DFT results

At the transition-state theory on r²SCAN+rVV10 level, a single Nb adatom at an A step (with a square microfacet) of Cu(111) (remark: this method missed its lab check on barriers; the adatom is metastable, as it's lower once it enters or rearranges the surface) shows an edge-diffusion jump rate per path along the base of the step at 25 °C of 1.1e+08 s⁻¹, an edge-diffusion jump rate per path along the base of the step at 100 °C of 8.3e+08 s⁻¹, an edge-diffusion jump rate per path along the base of the step at 250 °C of 8.3e+09 s⁻¹ and an edge-diffusion jump rate per path along the base of the step at 400 °C of 3e+10 s⁻¹. According to detailed balance with unit sticking on r²SCAN+rVV10//rev-vdW-DF2, CH3I on Al/Cu-terminated θ-CuAl2(101) (remark: the same calculation in rev-vdW-DF2 missed its lab check on binding energies) has a log10(k_des/s⁻¹) at 200 °C of 10.7, a log10(k_des/s⁻¹) at 300 °C of 11.3 and a log10(k_des/s⁻¹) at 400 °C of 11.7. According to RPBE at r²SCAN's lattice, the (Si_Zr–Ge_Zr) defect complex in baddeleyite (ZrO2) (charge 0, C1 symmetry, local vibrational mode: the 2nd highest of 2, mainly a stretch of O-Si) (remark: its lab check passed, but had no case like this) has a harm. freq. of 849 cm-1. According to HSE06 on r²SCAN geometries, interstitial Mg at the full screw dislocation core in cubic BN (F-43m) (1/2⟨110⟩ Burgers vector, ⟨110⟩ line direction, most stable core configuration found, defect spacing 10.2 Å along the line) (remark: not checked against measurements) has an ε(0/-2) − E_VBM in the bulk of 4.85 eV. At the DD-PBE0 + transition-state theory with r²SCAN prefactors level, the Cl-for-O substitution in amorphous Ga-Zn oxide with 5 Ga to every 1 Zn (per-site values, averaged) (remark: a learned potential made the glass; not checked against measurements; a lower hop is often missed; one hop doesn't show how mobile it is) shows a log10 of the Cl jump frequency per second via the lowest-barrier path, q = +1, at 100 °C of -9.4, a log10 of the Cl jump frequency per second via the lowest-barrier path, q = +1, at 250 °C of -3.0 and a log10 of the Cl jump frequency per second via the lowest-barrier path, q = +1, at 400 °C of 0.6. At the HSE level, the (La_Hf–C_O) defect complex in monoclinic HfO2 (P2_1/c) (lowest-energy structure taken separately for each charge) (remark: its two charges lie on unlike sites or axes; not checked against measurements) shows a charge-state transition level (1-/2-) referenced to the VBM of 3.67 eV, a pressure coefficient of ε(-1/-2) − E_V of 19 meV/GPa and a ∂(E_CBM − ε(-1/-2))/∂P of -19 meV/GPa. According to r²SCAN with semicore states, an O atom (bonded to 1 Ga and 3 Zn at 1.92 to 2.09 Å) in Ga-Zn-O in the amorphous phase (Ga:Zn at. ratio 1:1) (undefected host, quenched structure no. 5) (remark: such values missed their lab check; a learned potential made the glass) has a ¹⁷O NMR quadrupolar coupling parameter C_Q of -2.51 MHz. At the HSE06 ΔSCF on r²SCAN+rVV10 geometries level, a Hf atom (bonded to 4 Br, and to 2 O of the surface) of intact adsorbed HfBr4 on amorphous SiO2 (OSiMe3: 2.1 nm⁻², OH: 2.1 nm⁻²) (surface concentration Γ = 0.69 nm⁻²) (remark: not checked against measurements; one small patch, and a learned potential made the glass; the surface is metastable, as it has a lower form; less sure for a transition metal in a compound) shows a Hf 4f7/2 binding energy shift relative to Hf bonded to 4 Br in gas-phase HfBr4 of -1.88 eV. At the ωB97M-V/C-PCM//B3LYP-D4 level, the aqueous Ge(SiH3)3-SiH3 + HF + H3O⁺ reaction (Ge–Si cleavage, SiGe cluster model) (explicit solvation by 3 extra waters, 1 molar etchant in preassociated form, direct channel, not via an adduct) (remark: this method missed its lab check; the change with temperature is unreliable; a lower path may exist; ωB97M-V's barriers for Ge and SiGe are far above those from measured etch rates) shows a log10 of the per-bond transition state theory rate in s⁻¹ at 80 °C with 1 M preformed etchant complex of -17.6. At the RPBE on r²SCAN geometries level, Ni_Ti in cubic RuTi (Pm-3m) (remark: not checked against measurements) shows a solution energy of Ni relative to bulk Ni and bulk Ti of 2.09 eV. At the r²SCAN level, the (10-15)/[1-210] symmetric tilt GB in hcp Ru (uniaxially strained along the GB normal at 0 K with no lateral relaxation, 60-site bicrystal, minimum width 2.7 Å, GB spacing 12 Å) (remark: not checked against measurements) shows a (σ_max − σ_max,bulk)/σ_max,bulk, bulk pulled the same way in its primitive cell of -32.9 %. At the PBEsol on r²SCAN+rVV10 geometries level, a perovskite (BaTiO3)_8 cell with Zn occupying 1 and Nb occupying 2 of the Ti positions (stress-free monoclinic Cm phase, most stable ordering found, pseudocubic frame with a ≤ b ≤ c) (remark: this method missed its lab check) shows an optical dielectric constant ε_opt (E ∥ a) of 5.70, a high-frequency relative permittivity ε_∞ in the b direction of 5.61 and a c-axis electronic dielectric constant of 5.61.